Calculations on Ba3LaBC25F5 (space group P3) with r2SCAN yield a shear modulus of 66 GPa and an elastic modulus of 167 GPa. With r2SCAN, we obtain for Sr2MgHfO5 (space group Ima2) a shear modulus of 64 GPa and an elastic modulus of 163 GPa. Calculations on NaBeP (space group P63/mmc) with r2SCAN+rVV10 yield a shear modulus of 45 GPa and an elastic modulus of 106 GPa. With r2SCAN, we obtain for BeB10C4 (space group C2) a shear modulus of 215 GPa and an elastic modulus of 491 GPa. Calculations on Y3VO6 (space group R-3) with r2SCAN+U yield a shear modulus of 26 GPa and an elastic modulus of 73 GPa. Calculations on LaY6MoSi8O28 (space group P1) with r2SCAN yield a shear modulus of 58 GPa and an elastic modulus of 149 GPa. With r2SCAN, we obtain for K2W3S4 (space group Pm-3m) a shear modulus of 14 GPa and an elastic modulus of 35 GPa. Calculations on TlScO2(OH)2 (space group Pm) with r2SCAN+rVV10 yield a shear modulus of 28 GPa and an elastic modulus of 75 GPa. Calculations on In (space group Cmce) with r2SCAN+rVV10 yield a shear modulus of 22 GPa and an elastic modulus of 56 GPa. Experiment gives In (A6, I4/mmm) a shear modulus of 3.68 GPa. Experiment gives In (face-centred tetragonal, I4/mmm) a Young's modulus of 11 GPa. With r2SCAN+rVV10, we obtain for CsVO3 (space group Pbcm) a shear modulus of 16 GPa and an elastic modulus of 40 GPa. Calculations on Sr3AsI3 (space group I4_132) with r2SCAN yield a shear modulus of 13 GPa and an elastic modulus of 32 GPa. Calculations on SrV2F12 (space group C2/c) with r2SCAN+U+rVV10 yield a shear modulus of 9 GPa and an elastic modulus of 22 GPa.